## hydroxylated α-cristobalite SiO2(101) with 4.9 single silanols per nm², reaction O-AlMe(OiPr)* + H2O → O-Al(OH)(OiPr)* + CH4 (co-reactant's ligand exchange; following O-H* + AlMe2(OiPr) → O-AlMe(OiPr)* + CH4; the grafted Al is bonded to one O and one OH of the surface), 1.63 nm² cell
r2SCAN+rVV10 results
remark: this method missed its lab check on barriers; a lower path may exist
Ea (relative to the adsorbed state): 1.22 eV
energy of the transition state above the separated reactants: 0.29 eV
reverse barrier from the adsorbed products: 1.95 eV

## H-passivated Si(100)-2×1 with each dimer atom bonded to one H, reaction Si-H* + Mo(PhEt)2 → Si-Mo(PhEt)(PhEt·H)* (Mo(PhEt)2 = bis(ethylbenzene)molybdenum), 1.18 nm² cell
r2SCAN+rVV10 results
remark: this method missed its lab check on barriers; a lower path may exist; an electron probably moves on adsorption; crowded by its periodic images; the saddle may be that of another motion
activation energy Ea referenced to the adsorbed state: 1.48 eV

## three-reactant thermal ALD of molybdenum on the Mo(110) facet, with a Mo(CH2CHCHCH2)3 dose, then a NH3 dose, then a H2 dose, doses: 10 Pa for 2 s then 100 Pa for 10 s then 100 Pa for 10 s, with 5 s purges
a mean-field microkinetic model on optB88-vdW//rev-vdW-DF2 (worse than guessing on published processes) results
remark: this model missed its lab check; the precursor already loosens a ligand as it lands; the model has no sink for the precursor's carbon, so any that stays limits growth; no growth of Mo, with solid C favoured; that may be false, as this functional puts deposition too far uphill
net Mo growth per cycle at 200 °C: 0.00 atoms/nm²
net Mo growth per cycle at 300 °C: 0.0086 atoms/nm²
net Mo growth per cycle at 400 °C: 0.040 atoms/nm²

## gas-phase dissociative ionization e⁻ + Ir(Me-amd) → Ir⁺ + Me-amd + 2 e⁻, Me-amd: N,N'-dimethylacetamidinato
r2SCAN-D4//ωB97X-D3(BJ) results
remark: not checked against measurements; includes a large, rough spin-orbit shift; a ground state's spin is unsure
thermodynamic threshold (T = 0 K): 11.86 eV

## dissociation of adsorbed CH3NH into adsorbed CH2NH and H on Mo/N-terminated β-Mo2N(001)
optB88-vdW//rev-vdW-DF2 results
remark: the same calculation in rev-vdW-DF2 missed its lab check
activation energy (Ea) relative to the adsorbed reactant state: 0.79 eV

## CH3CH2CH2CH3 on the Si-terminated C49-TiSi2(021) surface (a < c < b)
detailed balance with unit sticking on rev-vdW-DF2 results
remark: this method missed its lab check on binding energies
log10(k_des/s⁻¹) at 200 °C: 12.1
log10(k_des/s⁻¹) at 300 °C: 12.6
log10(k_des/s⁻¹) at 400 °C: 12.9

## GaN in the NaCl (B1) structure containing 29.2% scandium on the metal sites, stress-free, one quasi-random Ga34Sc14N48 cell
r2SCAN+rVV10 results
unit-cell edge length a: 4.302 Å

## bare Co(0001), surface Co atom (bonded to 9 Co, and to O of the adsorbate; 0.2 Å above the adsorbate-free surface's top heavy atom) beside intact adsorbed EtOH, coverage 1.19 per nm²
r2SCAN on r2SCAN+rVV10 geometries results
ground-state Bader charge of Co: 0.17 e
Bader charge of Co with the core hole (hole charge included): 0.05 e
spin magnetic moment localised on the cobalt site in the ground state (GS): 1.88 μ_B
local spin magnetic moment on Co in the core-hole state: 0.58 μ_B

## gaseous BCpCl2, name: dichloro(cyclopentadienyl)borane
ωB97M-V//ωB97X-D3(BJ) results
ΔE_relax (cation, neutral geometry → cation geometry): -0.28 eV

## the reaction 3 MoH2Cp2(g) + SiH4(g) → Mo3Si(s) + 6 CpH(g) + 2 H2(g)
ωB97M-V with measured sublimation enthalpies and rev-vdW-DF2's formation energy of the solid results
remark: this method missed its lab check
ΔH_rxn(298 K): -2.55 eV

## β-Si3N4(0001) (NH2: 6.0 nm⁻², NH: 6.0 nm⁻²), band of the N-H stretch of hydrogen-bonded NH2 bonded to two Si (the higher in wavenumber of 2 such; one mode per cell) at the reacting site before the step N-MoCl4* + NH3 → N-MoCl3(NH2)* + HCl (earlier: MoCl5 binds at N-H and loses Cl as HCl; one surface proton had also moved), 1.5 nm² cell
rev-vdW-DF2 results
remark: such values missed their lab check in r2SCAN+rVV10
harmonic frequency: 3055 cm⁻¹

## reaction Ni(PF3)4(g) + 2 SiH2Cl2(g) → NiSi2(s) + 4 PF3(g) + 4 HCl(g), per Ni(PF3)4 consumed
ωB97M-V with measured sublimation enthalpies and rev-vdW-DF2's formation energy of the solid results
remark: this method missed its lab check
ΔH_rxn(298 K): 2.86 eV

## heavily phosphorus-doped 3C-SiC (F-43m, doping concentration 1.5×10²¹ cm⁻³, 3.12% C-site substitution), periodic array of neutral dopants, at the undoped r2SCAN lattice, no spin-orbit coupling
r²SCAN results
remark: not checked against measurements
rigid-band Fermi level above the CBM of the pristine host at the same electron density: 0.643 eV
DOS at the Fermi level in the rigid-band approximation (undoped host, same electron density): 4e+21 per eV per cm³

## polar orthorhombic Hf0.5Zr0.5O2 (space group Pca2_1) with 6.25% of the cations replaced by Y and 6.25% by Ta, (001) film at 0% biaxial strain, one quasi-random Hf14Zr14Y2Ta2O64 cell
GGA-PBEsol results
remark: not checked against measurements
unit-cell edge length a: 5.247 Å
b-axis length: 5.044 Å
c-axis lattice constant: 5.066 Å

## hydrolysis of the Hf–N bond by liquid water in the Hf(OH)3-NH2 cluster model of an oxidized hafnium nitride surface, 3 further explicit waters, in pure water, hydrolysis
PBE0-D3(BJ)/SMD//B3LYP-D4 results
remark: this method missed its lab check; includes the metal's uptake of water; the metal may hold too few waters
ΔG of the reactant complex vs. separated reactants (25 °C): -114.5 kJ/mol
Gibbs energy of activation Δ‡G from separated reactants (hafnium–nitrogen bond cleavage, T = 25 °C): -64.5 kJ/mol
Gibbs free energy of the product complex relative to the separated reactants at 25 °C: -100.5 kJ/mol

## InGaZnO4 (indium gallium zinc oxide) in P2/m, vacancy–Al defect pair (VO–AlGa), with its cations ordered, on the O site with 1 Ga + 3 In neighbours at a mean 2.15 Å, net spin 1 μB at charge +1 and 0 μB at charge 0, in a metastable form at charge 0
HSE results
remark: one charge is never the lowest (negative U); the pair isn't bound at some charges; such energies were too low in their lab check
vertical optical transition energy for electron ionization at q = 0: 1.15 eV
vertical emission energy for radiative hole capture at charge state 0: 1.87 eV

## MoSi2 (moly disilicide) in I4/mmm, freestanding 1.17-nm-thick (001)-oriented thin film, 9 atomic layers, both faces Si-terminated and cut 1.29 Å above the next Mo layer
PBEsol on rescaled r2SCAN geometries results
remark: not checked against measurements
per-atom excess energy E_exc vs. bulk (0 K): 0.373 eV/atom
effective surface energy γ_eff at 0 K (excess energy per nominal area): 2.63 J/m²

## polar orthorhombic (Pca21) HfO2, clamped to the polar phase's (011) plane at -2% biaxial strain, in its own lowest orientation
r2SCAN+rVV10 results
remark: not checked against measurements
calculated bandgap: 5.0 eV

## MgO in Fm-3m, Na on Mg's site, charge -1, no free-carrier scattering
HSE06 (partly with r2SCAN force constants) + T-matrix and Boltzmann transport results
remark: the same calculation in r2SCAN missed its lab check on dopants that give free carriers; the defect's scattering is probably a little low
κph (T = 300 K, n_def = 1 × 10¹⁷ cm⁻³): 54.9 W/m·K
κph (T = 300 K, n_def = 1 × 10¹⁸ cm⁻³): 54.8 W/m·K
κph (T = 300 K, n_def = 1 × 10¹⁹ cm⁻³): 54.4 W/m·K
lattice thermal conductivity (LTC) with 1 × 10^20 defects/cm^3 at T = 300 K: 51.1 W/m·K
κL at 300 K with 1 × 10²¹ defects/cm³: 36.8 W/m·K

## the reaction cyclo[CCCHCHCCHCHCH]* → CCHCHCHCCHCHC* on Rh(111)
rev-vdW-DF2 results
remark: this method missed its lab check
activation energy (Ea) relative to the adsorbed reactant state: 0.98 eV

## amorphous indium zinc oxide with an atomic In:Zn ratio of 1:3, In atom (bonded to 5 O and 1 H; to 5 O without the defect; 2.10 Å from the defect) at interstitial H (charge -1; as H on metal; nearest metals Zn at 1.8 Å, Zn at 1.9 Å, In at 2.1 Å, Zn at 2.9 Å and Zn at 3.0 Å)
HSE06 on r2SCAN geometries results
remark: such values missed their lab check, which had only other elements; a learned potential made the glass; usually not the lowest form at this charge
QCC C_Q for In-115: 204 MHz

## one Cu adatom on strained Ru(0001) (εxx = εyy = +1.5%)
transition-state theory on PBEsol with r2SCAN+rVV10's prefactor results
remark: not checked against measurements; only a scale, as the barrier is under 3 kT
adatom hop rate per path along the easy diffusion direction at 400 °C: 2e+11 s⁻¹

## gaseous TaC13H31O5 in the saturated vapor over solid Ta2(OiPr)8(OMe)2, molecular crystal, space group P-1, 1 formula unit per primitive cell
PBE0-D4//rev-vdW-DF2 results
remark: the same calculation in rev-vdW-DF2 missed its lab check on differences between like compounds; melting and decomposition are ignored; this method overstates metal-organics' vapor pressures, on average over tenfold; a very soft mode may overstate the entropy and pressure
mole fraction in the saturated vapor at a total pressure of 1 Torr: 0.68

## CH2C/Ti5Si3(0001) with mixed Si/Ti termination
RPBE//rev-vdW-DF2 results
remark: the same calculation in rev-vdW-DF2 missed its lab check; its magnetic state may differ from rev-vdW-DF2's; the program warned about an electronic state
formation energy referenced to gas-phase CH4 and H2: 2.19 eV

## clean Au(111), surface Au atom (bonded to 9 Au; level with the surface's top heavy atom; one of 16 alike)
r2SCAN on r2SCAN+rVV10 geometries results
remark: the real surface's full reconstruction is left out
ground-state Bader charge of Au: -0.03 e
Bader charge of Au with the core hole (hole charge included): 0.28 e

## individual Ag atom on the (111) surface of Al
r2SCAN+rVV10 results
shortest distance to an Al atom at the transition state of the lowest-barrier hop: 2.51 Å
vertical distance above the clean surface's outermost atom at the saddle of the minimum-barrier hop: 1.93 Å
absolute Hirshfeld spin moment of the adatom at the saddle point of the easiest hop: 0.00 μ_B

## organosilicate glass (SiCOH) with CH3/Si = 2/3 (Si27C18O45H54 model), reaction Si-CH3 + H2 → Si-H + CH4 of one molecule with one Si-CH3 bond, at one 1.83 Å bond picked for a low transition state, with the attacked Si bonded to 3 O and 1 C, and the leaving C to 3 H and 1 Si at angles of 110°, 111° and 113° to the bond
transition-state theory on r2SCAN+rVV10 results
remark: not checked against measurements; the glass is a bond-switching model; other bonds change too; no tunnelling or back reaction
log10 prefactor (s⁻¹, incl. ZPE term, 25 °C): 10.2
log₁₀ k (k in s⁻¹, from the reactant complex, 400 °C): -11.0
base-10 logarithm of the per-bond reaction rate in s⁻¹ under equilibrium with the gas phase (p = 1 bar, T = 400 °C): -15.0
log10 prefactor (s⁻¹, incl. ZPE term, 400 °C): 10.3
log₁₀ k (k in s⁻¹, from the reactant complex, 900 °C): -2.1
base-10 logarithm of the per-bond reaction rate in s⁻¹ under equilibrium with the gas phase (p = 1 bar, T = 900 °C): -5.8

## HfO2:Sm (Pca2₁, 12.5% cation-site substitution, 3.12% of O sites vacant for charge balance), stress-free, one quasi-random Hf28Sm4O62 cell, single domain, axis 1 the long one and 3 along the polarization as counted from fluorite
DFT-LDA results
remark: not checked against measurements
piezoelectric charge coefficient (d33): -2.1 pm/V
piezoelectric charge coefficient (d31): 2.5 pm/V
piezoelectric charge coefficient (d32): -2.8 pm/V
piezoelectric charge coefficient (d15): 5.4 pm/V
piezoelectric charge coefficient (d24): 10.3 pm/V
d33,f (clamped film, along c): -2.35 pm/V

## gaseous HfF3Cl, name: chlorotrifluorohafnium
binary-encounter-Bethe (BEB) theory on Hartree-Fock orbitals with an ωB97M-V threshold results
remark: not checked against measurements; Hartree-Fock's electronic state may differ from DFT's
15 eV total electron ionisation (EI) cross-section: 0.435 Å²
20 eV total electron ionisation (EI) cross-section: 1.78 Å²
30 eV total electron ionisation (EI) cross-section: 4.59 Å²
50 eV total electron ionisation (EI) cross-section: 7.32 Å²
70 eV total electron ionisation (EI) cross-section: 8.38 Å²
100 eV total electron ionisation (EI) cross-section: 8.72 Å²

## gas-phase dissociative electron attachment e⁻ + MoO2MeCl → Mo(O)MeCl + O⁻
r2SCAN-D4//ωB97X-D3(BJ) results
remark: not checked against measurements
thermodynamic threshold (T = 0 K): 5.22 eV

## β-gallium sesquioxide, Mg at the Ga position (MgGa), charge +1, spin 1, on the Ga site with 6 O at a mean 2.00 Å, about C1 symmetry, nucleus: Ga with 4 O at 1.81 to 1.92 Å, 1.92 Å from the atom with the most spin
r2SCAN on HSE06 geometries results
⁶⁹Ga nuclear quadrupole coupling eQV_zz/h: 32.6 MHz
net spin within the atom's Voronoi cell: -0.007 electrons

## 180° domain wall on the (11-20) plane in wurtzite CdS, the armchair inversion boundary, at -3% biaxial strain across the polar axis
r2SCAN+rVV10 results
remark: not checked against measurements; small changes of the gap are unreliable
calculated bandgap (of a single domain, on the supercell's k-mesh): 1.5 eV
calculated bandgap (with the walls, on the supercell's k-mesh): 1.6 eV
VBM shift relative to a single domain: 0.02 eV
Ec − Ec(single domain): 0.06 eV